DFT (r2SCAN) gives MgHfRh4Zn2 (P4/mmm) (P4/mmm order with 100% unlike pairs) a mean density of states in a window of roughly ±0.4 eV centred on E_F of 0.360 states/eV per atom.
DFT-PBEsol predicts that EuFCl (P4/nmm, #129) (under uniaxial strain of +1% in the [001] direction) has an electron effective mass m* of 0.99 m0.
TASK gives Sr2Hf2ZrO8 (C2/m, #12) (using the Ba2Hf2ZrO8 cell parameters) an electron effective mass m* of 1.32 m0.
hybrid DFT (HSE06) gives Mo4RhPt (F-43m, #216) a computed energy band gap of 0.00 eV.
LDA (VWN) predicts that ZrTiCu (P4/nmm, #129) has a mean density of states in a window of roughly ±0.2 eV centred on E_F of 0.707 states/eV per atom.
DFT (r2SCAN) gives hexagonal Pd2Ge a ρ of 10.50 g/cm^3, a ⟨d_NN⟩ of 2.525 Å, a cell parameter a of 6.661 Å, a c-axis length of 3.525 Å and an average distance from the Pd site to the atoms in its nearest-neighbour shell of 2.854 Å. In the lab, it shows a density of 10.69 g/cm³ (Fe2P type, X-ray density) and a = 6.712, c = 3.408 Å (Fe2P type).
RPA@r²SCAN predicts that ordered GaSe0.5S0.5 (R3m, #160) (33% unlike-species pairs, R3m ordering) has a ΔE relative to the P2/m configuration of 2.881 meV per atom.
GAM gives ordered PtSe1.8Te0.2 (Cm, #8) (uniaxial [001] strain of -3.6%, laterally clamped) a mean density of states in a window of roughly ±0.4 eV centred on E_F of 0.291 states/eV per atom.